DFT results

HSE gives tetragonal RuSn2 [No. 140] an elastic tensor component C33 of 237.2 GPa, an elastic tensor component C44 of 73.03 GPa, a Poisson's ratio (Hill) of 0.275, a vL (polycrystal) of 4.978 km/s, a transverse sound velocity vt of the polycrystalline aggregate of 2.772 km/s and an elastic-constant Debye temperature TD of 342.9 K.

GGA-PBEsol predicts that tetragonal SrNi2Ga2 [No. 139] has an elastic tensor component C33 of 85.22 GPa, an elastic tensor component C44 of 26.45 GPa, a Poisson's ratio (Hill) of 0.369, a vL (polycrystal) of 3.803 km/s, a transverse sound velocity vt of the polycrystalline aggregate of 1.733 km/s and an elastic-constant Debye temperature TD of 223.4 K.

GGA-PBEsol predicts that BaLa4Y4 [I4/mmm] has an elastic tensor component C33 of 48.62 GPa, an elastic tensor component C44 of 29.13 GPa, a Poisson's ratio (Hill) of 0.231, a vL (polycrystal) of 3.146 km/s, a transverse sound velocity vt of the polycrystalline aggregate of 1.860 km/s and an elastic-constant Debye temperature TD of 189.2 K.

HSE gives trigonal CsGeBiCl6 [No. 149] an elastic tensor component C33 of 12.45 GPa, an elastic tensor component C44 of 4.89 GPa, a Poisson's ratio (Hill) of 0.410, a vL (polycrystal) of 2.240 km/s, a transverse sound velocity vt of the polycrystalline aggregate of 0.875 km/s and an elastic-constant Debye temperature TD of 88.43 K.

r²SCAN predicts that tetragonal Zr3NbFe2 [No. 123] has an elastic tensor component C33 of 204.8 GPa, an elastic tensor component C44 of 64.33 GPa, a Poisson's ratio (Hill) of 0.314, a vL (polycrystal) of 5.512 km/s, a transverse sound velocity vt of the polycrystalline aggregate of 2.870 km/s and an elastic-constant Debye temperature TD of 369.5 K.

GGA-PBEsol predicts that Ti2Ir2Co2CdGa [P-4m2] has an elastic tensor component C33 of 269.1 GPa, an elastic tensor component C44 of 113.4 GPa, a Poisson's ratio (Hill) of 0.332, a vL (polycrystal) of 5.240 km/s, a transverse sound velocity vt of the polycrystalline aggregate of 2.630 km/s and an elastic-constant Debye temperature TD of 366.8 K.

GGA-PBEsol gives tetragonal NiGe2SeTe2 [No. 139] (remark: not the ground state; doubtful) an elastic tensor component C33 of 188.0 GPa, an elastic tensor component C44 of 23.38 GPa, a Poisson's ratio (Hill) of 0.255, a vL (polycrystal) of 4.121 km/s, a transverse sound velocity vt of the polycrystalline aggregate of 2.364 km/s and an elastic-constant Debye temperature TD of 280.4 K.

GGA-PBEsol gives LaYCu2O4 [P-3m1] an elastic tensor component C33 of 239.0 GPa, an elastic tensor component C44 of 11.23 GPa, a Poisson's ratio (Hill) of 0.387, a vL (polycrystal) of 5.421 km/s, a transverse sound velocity vt of the polycrystalline aggregate of 2.327 km/s and an elastic-constant Debye temperature TD of 308.0 K.

r²SCAN predicts that trigonal ScCu3P2 [No. 164] has an elastic tensor component C33 of 147.2 GPa, an elastic tensor component C44 of 37.91 GPa, a Poisson's ratio (Hill) of 0.376, a vL (polycrystal) of 5.375 km/s, a transverse sound velocity vt of the polycrystalline aggregate of 2.400 km/s and an elastic-constant Debye temperature TD of 335.4 K.

GGA-PBEsol gives BeCaO2 [I-42d] an elastic tensor component C33 of 121.6 GPa, an elastic tensor component C44 of 81.05 GPa, a Poisson's ratio (Hill) of 0.327, a vL (polycrystal) of 7.768 km/s, a transverse sound velocity vt of the polycrystalline aggregate of 3.942 km/s and an elastic-constant Debye temperature TD of 609.3 K.

GGA-PBEsol gives tetragonal NaTl2TaSe4 [No. 121] an elastic tensor component C33 of 40.30 GPa, an elastic tensor component C44 of 3.12 GPa, a Poisson's ratio (Hill) of 0.367, a vL (polycrystal) of 2.234 km/s, a transverse sound velocity vt of the polycrystalline aggregate of 1.024 km/s and an elastic-constant Debye temperature TD of 113.1 K.

r²SCAN gives tetragonal MgZrZn [No. 129] (in the unit cell of MgZrAg) an elastic tensor component C33 of 80.93 GPa, an elastic tensor component C44 of 59.13 GPa, a Poisson's ratio (Hill) of 0.244, a vL (polycrystal) of 4.514 km/s, a transverse sound velocity vt of the polycrystalline aggregate of 2.627 km/s and an elastic-constant Debye temperature TD of 317.6 K.

GGA-PBEsol predicts that trigonal Ca2SbI [No. 156] has an elastic tensor component C33 of 51.29 GPa, an elastic tensor component C44 of 0.51 GPa and a Poisson's ratio (Hill) of 0.416.

HISS gives tetragonal Hf5Ru3 [No. 123] an elastic tensor component C33 of 307.8 GPa, an elastic tensor component C44 of 98.22 GPa, a Poisson's ratio (Hill) of 0.252, a vL (polycrystal) of 4.832 km/s, a transverse sound velocity vt of the polycrystalline aggregate of 2.783 km/s and an elastic-constant Debye temperature TD of 350.9 K.

GFN1-xTB (tight binding) predicts that trigonal NbW3S7Te [No. 156] has an elastic tensor component C33 of 110.6 GPa, an elastic tensor component C44 of 4.12 GPa and a Poisson's ratio (Hill) of 0.319.

HSE predicts that tetragonal LaPt3Ge [No. 99] has an elastic tensor component C33 of 214.0 GPa, an elastic tensor component C44 of 58.87 GPa, a Poisson's ratio (Hill) of 0.317, a vL (polycrystal) of 3.942 km/s, a transverse sound velocity vt of the polycrystalline aggregate of 2.039 km/s and an elastic-constant Debye temperature TD of 253.6 K.

HSE predicts that ScRuC2 [P4/nmm] (on the lattice of ScFeC2) has an elastic tensor component C33 of 514.4 GPa, an elastic tensor component C44 of 78.83 GPa, a Poisson's ratio (Hill) of 0.335, a vL (polycrystal) of 8.250 km/s, a transverse sound velocity vt of the polycrystalline aggregate of 4.106 km/s and an elastic-constant Debye temperature TD of 624.4 K.

r²SCAN gives trigonal In4Al2P3As3 [No. 156] (in the unit cell of In4Ga2P3As3) an elastic tensor component C33 of 134.8 GPa, an elastic tensor component C44 of 30.61 GPa, a Poisson's ratio (Hill) of 0.279, a vL (polycrystal) of 5.035 km/s, a transverse sound velocity vt of the polycrystalline aggregate of 2.790 km/s and an elastic-constant Debye temperature TD of 315.6 K.

r²SCAN gives tetragonal Nb2Ti2BiSb [No. 107] an elastic tensor component C33 of 214.8 GPa, an elastic tensor component C44 of 16.35 GPa and a Poisson's ratio (Hill) of 0.361.

HISS gives Ti5Ru3 [P4/mmm] an elastic tensor component C33 of 367.9 GPa, an elastic tensor component C44 of 103.3 GPa, a Poisson's ratio (Hill) of 0.262, a vL (polycrystal) of 6.918 km/s, a transverse sound velocity vt of the polycrystalline aggregate of 3.928 km/s and an elastic-constant Debye temperature TD of 530.4 K.

r²SCAN gives hexagonal Mg3Y3CuSi2 [No. 189] an elastic tensor component C33 of 117.9 GPa, an elastic tensor component C44 of 75.47 GPa, a Poisson's ratio (Hill) of 0.204, a vL (polycrystal) of 6.072 km/s, a transverse sound velocity vt of the polycrystalline aggregate of 3.702 km/s and an elastic-constant Debye temperature TD of 440.0 K.

GGA-PBEsol predicts that tetragonal CaCoNiSi2 [No. 131] has an elastic tensor component C33 of 198.4 GPa, an elastic tensor component C44 of 85.69 GPa, a Poisson's ratio (Hill) of 0.268, a vL (polycrystal) of 6.531 km/s, a transverse sound velocity vt of the polycrystalline aggregate of 3.679 km/s and an elastic-constant Debye temperature TD of 497.9 K.

GGA-PBEsol gives tetragonal Nb3Ru4Ti [No. 139] an elastic tensor component C33 of 329.8 GPa, an elastic tensor component C44 of 80.62 GPa, a Poisson's ratio (Hill) of 0.351, a vL (polycrystal) of 5.989 km/s, a transverse sound velocity vt of the polycrystalline aggregate of 2.865 km/s and an elastic-constant Debye temperature TD of 387.7 K.

r2SCAN+D3(BJ) predicts that trigonal NbPtSSe3 [No. 156] has an elastic tensor component C33 of 35.84 GPa, an elastic tensor component C44 of 14.65 GPa and a Poisson's ratio (Hill) of 0.247.